Within DFT-PBE, a (100)-oriented monoclinic PdCo3Ge4 surface (C2/m) (film thickness 17.3 Å) is found to have an average nearest-neighbor distance of 2.411 Å, a vertical distance between the film's topmost and bottommost nuclei of 16.15 Å and a closest atom–atom distance of 2.280 Å. Within rev-vdW-DF2, a neutral vacant Se site in rhombohedral ordered InSe0.5S0.5 (R3m) (pure-element reservoirs, 28-atom supercell) is found to have an E_f of 1.92 eV. In experiments on HfO2 (phase not stated), the band gap is 5.6 eV (approximate, gate dielectric). tetragonal hafnium oxide (+0.5% biaxial strain in the (001) plane) was studied in DFT-PBEsol, where its calculated largest eigenvalue gap in the neighborhood of the Fermi level equals 4.519 eV and its calculated occupied-unoccupied gap equals 4.519 eV. Within DFT-PBEsol, the (100) surface of NbMo2 (Fmmm) (7.9 Å film) is found to have a N(E) within ~0.2 eV of EF of 1.035 states/eV per atom.